DFT results

| formula | space group | case | method | remark | result |
|---|---|---|---|---|---|
| H-transfer step from adsorbed N₂H₄ to the Mo(321) surface, N₂H₄* → NH₂NH* + H* | - | - | rev-vdW-DF2 | not checked against measurements | reaction energy for separately adsorbed reactants and products -1.14 eV |
| amorphous HfO₂ film surface carrying 6.7 fluorine atoms per nm² | - | reaction Hf(PMe3)* + 4 F* → Hf vacancy + HfF4(PMe3)(g) at a top Hf atom (originally bonded to 5 F and 1 O), 1.19 nm² cell | RPBE//r2SCAN+rVV10 | not checked against measurements; a state may be metastable; one patch of a glass that a learned potential made; the surface is metastable, as it has a lower form | etch product desorption energy 0.98 eV |
| amorphous Si3N4 with 4.3 NH2 and 4.3 NH per nm² | - | MoO2Cl2 adsorbed on a full inhibitor layer of acetylacetone (enol) (bound by Hacac + NH2* → C5H7O2* + NH3; 3.4 per nm²), less one molecule per cell,, 1.16 nm² cell, gas at 10 Pa | transition-state theory on ωB97M-V//r2SCAN+rVV10 | not checked against measurements; one patch of a glass that a learned potential made; the slab has a lower form; with estimated vibrations | log10(θ) at adsorption-desorption equilibrium for the intact molecule, 400 °C, reactions ignored -6.6 |
| In-N bond breaking by HBr(aq) in InN modeled as an In(OH)₂(H₂O)-NH₂ cluster | - | 3 further explicit waters, etchant at 1 mol/L, its parts already together, a path on which the metal first binds the new group | ωB97M-V/C-PCM//B3LYP-D4 | this method missed its lab check; includes the metal's uptake of water; the metal may hold too few waters | complexation free energy at 25 °C (reactant complex minus separated reactants) -63.2 kJ/mol; activation free energy from the separated reactants to the first transition state (In–Br bond formation) at 25 °C -69.7 kJ/mol; Gibbs free energy of the intermediate (bond intact, new non-water ligand on the metal) relative to the separated reactants at 25 °C -92.1 kJ/mol; G(TS2) − G(separated reactants) for the In–N bond-breaking step at 25 °C -51.3 kJ/mol; relative free energy of the product complex (PC) at 25 °C, with the sum of the isolated reactants set to zero -69.2 kJ/mol |
| CoSi2 | Fm-3m | free-standing 0.75 nm thick (110) film, 4 atomic layers, with 5 O atoms/nm² adsorbed in an ordered layer on the top face | PBEsol on rescaled r2SCAN geometries | - | Fermi-level DOS normalized per conductor atom 0.517 states/(eV atom) |
| Al_Zn with added H near the a-Al₂O₃/a-InGaZn₄O₇ interface | - | 0.1 Å into the amorphous InGaZn4O7 from interface 1 | HSE06 | one site in one model; one charge is only metastable; the passivant doesn't stay bonded at the defect; its depth differs with its charge; this method missed its lab check | ε(+2/+1) − E_VBM, a-InGaZn₄O₇ 5.21 eV |
| gas-phase dissociation ZnCl(OtBu)⁺ → ZnCl + OtBu⁺ (rearranged) | - | - | ωB97M-V//ωB97X-D3(BJ) | not checked against measurements | ΔE_diss(0 K) 0.21 eV |
| O(2×2)/Ru(0001) surface with hcp-site O at 1/4 ML coverage | - | Cl atom (bonded to 3 Ru of the surface) of reacted ClF3 (split into Cl (on Ru) and 3 × F (on Ru)), coverage 0.99 per nm² | RPBE ΔSCF on r2SCAN+rVV10 geometries | its lab check passed, but had no case like this; other products may be lower | binding energy Eb of the chlorine 2p3/2 level with respect to the Fermi energy after calibration to one experimental line 198.61 eV |
| α-quartz SiO₂(0001) surface with a geminal silanol density of 9.7 nm⁻² | - | ordered monolayer of the aminosilane C16H21NSi (O-H* + R-SiMe2(NMe2) → O-SiMe2R* + HNMe2, R = biphenyl-4-yl) | BEEF-vdW on rev-vdW-DF2 geometries | not checked against measurements; a small difference, which magnifies errors; at one density or more, includes a rearrangement of the surface | energy change per molecule added on taking the packing density from 1.95 to 2.44 per nm² (negative if energy is released) 0.1 eV; energy change per molecule added on taking the packing density from 2.44 to 3.25 per nm² (negative if energy is released) 2.1 eV |
| zincite (zinc oxide) | - | La(Zn) | DD-RSH-CAM | a further charge may be stable; this method missed its lab check | highest stable charge q 1 e; q_min (lowest stable charge state) 0.00 e |
| gas-phase dissociative electron attachment e⁻ + Ni(iPr-amd) → Ni + iPr-amd⁻ | - | iPr-amd: N,N'-diisopropylacetamidinato | B2GP-PLYP-D3(BJ)//ωB97X-D3(BJ) | not checked against measurements | minimum energy thermochemically required for the reaction at 0 K 1.46 eV |
| SnF₄(001) surface | - | ligand transfer F* + Al(CH3)3 → CH3* + AlF(CH3)2, which hands CH3 to a top Sn atom (originally bonded to 6 F), 1.65 nm² cell | transition-state theory on r2SCAN+rVV10 | this method missed its lab check on barriers; a higher saddle may lie on the way; a lower path may exist | lg(r/s⁻¹) per free surface site at 150 °C, starting from the gas at a pressure of 1 Torr 3.5; lg(r/s⁻¹) per free surface site at 250 °C, starting from the gas at a pressure of 1 Torr 2.6; lg(r/s⁻¹) per free surface site at 350 °C, starting from the gas at a pressure of 1 Torr 2.1 |